crystal & symmetry & system & functional & remark & result \\
\hline
MgAgZn & I4mm & - & DFT (PBEsol) & - & resistivity times mean free path, ρλ (mean over directions) 9.966 10⁻¹⁶ Ω m²; resistivity times mean free path, ρλ (in the basal plane) 9.123 10⁻¹⁶ Ω m²; Poisson's ratio (Hill average) 0.340 \\
RhNiAl$_{2}$ & #123 & - & DFT (PBEsol) & - & resistivity times mean free path, ρλ (mean over directions) 11.05 10⁻¹⁶ Ω m²; resistivity times mean free path, ρλ (in the basal plane) 11.50 10⁻¹⁶ Ω m²; resistivity times mean free path, ρλ (along c) 10.24 10⁻¹⁶ Ω m²; Poisson's ratio (Hill average) 0.305; longitudinal speed of sound in a polycrystal 6.519 km/s; transverse speed of sound in a polycrystal 3.452 km/s \\
AgLaPtAu & #160 & - & DFT (PBEsol) & - & resistivity times mean free path, ρλ (mean over directions) 17.14 10⁻¹⁶ Ω m²; resistivity times mean free path, ρλ (in the basal plane) 13.94 10⁻¹⁶ Ω m²; resistivity times mean free path, ρλ (along c) 31.76 10⁻¹⁶ Ω m²; Poisson's ratio (Hill average) 0.368; longitudinal speed of sound in a polycrystal 3.290 km/s; transverse speed of sound in a polycrystal 1.501 km/s \\
BaCoIn$_{3}$ & #221 & - & DFT (PBEsol) & - & resistivity times mean free path, ρλ (mean over directions) 41.77 10⁻¹⁶ Ω m²; Poisson's ratio (Hill average) 0.264; longitudinal speed of sound in a polycrystal 3.899 km/s; transverse speed of sound in a polycrystal 2.208 km/s; elastic Debye temperature 250.7 K \\
SrLaAgAl & F-43m & on the lattice of SrLaAgSn & DFT (PBEsol) & doubtful & resistivity times mean free path, ρλ (mean over directions) 16.26 10⁻¹⁶ Ω m² \\
AlZr$_{2}$Sn & #139 & - & DFT (PBEsol) & - & resistivity times mean free path, ρλ (mean over directions) 10.72 10⁻¹⁶ Ω m²; resistivity times mean free path, ρλ (in the basal plane) 9.894 10⁻¹⁶ Ω m²; resistivity times mean free path, ρλ (along c) 12.88 10⁻¹⁶ Ω m²; Poisson's ratio (Hill average) 0.377 \\
LaZnAuAg & R3m & - & DFT (PBEsol) & - & resistivity times mean free path, ρλ (mean over directions) 11.59 10⁻¹⁶ Ω m²; resistivity times mean free path, ρλ (in the basal plane) 9.188 10⁻¹⁶ Ω m²; resistivity times mean free path, ρλ (along c) 24.33 10⁻¹⁶ Ω m²; Poisson's ratio (Hill average) 0.386; longitudinal speed of sound in a polycrystal 3.244 km/s; transverse speed of sound in a polycrystal 1.397 km/s \\
MoIr2Cu & P4/mmm & - & DFT (PBEsol) & - & resistivity times mean free path, ρλ (mean over directions) 5.552 10⁻¹⁶ Ω m²; resistivity times mean free path, ρλ (in the basal plane) 4.966 10⁻¹⁶ Ω m²; resistivity times mean free path, ρλ (along c) 7.267 10⁻¹⁶ Ω m²; Poisson's ratio (Hill average) 0.296; longitudinal speed of sound in a polycrystal 5.318 km/s; transverse speed of sound in a polycrystal 2.860 km/s \\
Sc$_{2}$SbTe & #166 & - & DFT (PBEsol) & - & resistivity times mean free path, ρλ (mean over directions) 16.09 10⁻¹⁶ Ω m²; resistivity times mean free path, ρλ (in the basal plane) 15.69 10⁻¹⁶ Ω m²; resistivity times mean free path, ρλ (along c) 16.98 10⁻¹⁶ Ω m²; Poisson's ratio (Hill average) 0.266; longitudinal speed of sound in a polycrystal 4.592 km/s; transverse speed of sound in a polycrystal 2.592 km/s \\
SrMgAgZn & #160 & - & DFT (PBEsol) & - & resistivity times mean free path, ρλ (mean over directions) 13.46 10⁻¹⁶ Ω m²; resistivity times mean free path, ρλ (in the basal plane) 12.04 10⁻¹⁶ Ω m²; resistivity times mean free path, ρλ (along c) 17.64 10⁻¹⁶ Ω m²; Poisson's ratio (Hill average) 0.290; longitudinal speed of sound in a polycrystal 3.556 km/s; transverse speed of sound in a polycrystal 1.935 km/s \\
PdCu$_{2}$Al & #216 & - & DFT (PBEsol) & - & resistivity times mean free path, ρλ (mean over directions) 7.050 10⁻¹⁶ Ω m² \\
HfZrInAl & #99 & - & DFT (PBEsol) & - & resistivity times mean free path, ρλ (mean over directions) 10.93 10⁻¹⁶ Ω m²; resistivity times mean free path, ρλ (in the basal plane) 8.369 10⁻¹⁶ Ω m²; resistivity times mean free path, ρλ (along c) 28.14 10⁻¹⁶ Ω m²; Poisson's ratio (Hill average) 0.277; longitudinal speed of sound in a polycrystal 4.637 km/s; transverse speed of sound in a polycrystal 2.577 km/s \\
HfZrMoPt & #99 & - & DFT (PBEsol) & - & resistivity times mean free path, ρλ (mean over directions) 12.37 10⁻¹⁶ Ω m²; resistivity times mean free path, ρλ (in the basal plane) 10.91 10⁻¹⁶ Ω m²; resistivity times mean free path, ρλ (along c) 16.87 10⁻¹⁶ Ω m²; Poisson's ratio (Hill average) 0.342; longitudinal speed of sound in a polycrystal 4.531 km/s; transverse speed of sound in a polycrystal 2.219 km/s \\
Zr$_{2}$RhAu & #123 & - & DFT (PBEsol) & - & resistivity times mean free path, ρλ (mean over directions) 7.255 10⁻¹⁶ Ω m²; resistivity times mean free path, ρλ (in the basal plane) 7.253 10⁻¹⁶ Ω m²; resistivity times mean free path, ρλ (along c) 7.259 10⁻¹⁶ Ω m²; Poisson's ratio (Hill average) 0.403; longitudinal speed of sound in a polycrystal 4.187 km/s; transverse speed of sound in a polycrystal 1.687 km/s \\
Au$_{2}$CuIn & #139 & - & DFT (PBEsol) & - & resistivity times mean free path, ρλ (mean over directions) 8.235 10⁻¹⁶ Ω m²; resistivity times mean free path, ρλ (in the basal plane) 8.415 10⁻¹⁶ Ω m²; resistivity times mean free path, ρλ (along c) 7.897 10⁻¹⁶ Ω m²; Poisson's ratio (Hill average) 0.433; longitudinal speed of sound in a polycrystal 3.385 km/s; transverse speed of sound in a polycrystal 1.161 km/s \\
Ba$_{2}$CuAl & #160 & - & DFT (PBEsol) & - & resistivity times mean free path, ρλ (mean over directions) 39.97 10⁻¹⁶ Ω m²; resistivity times mean free path, ρλ (in the basal plane) 34.64 10⁻¹⁶ Ω m²; resistivity times mean free path, ρλ (along c) 57.74 10⁻¹⁶ Ω m²; Poisson's ratio (Hill average) 0.321; longitudinal speed of sound in a polycrystal 2.147 km/s; transverse speed of sound in a polycrystal 1.103 km/s \\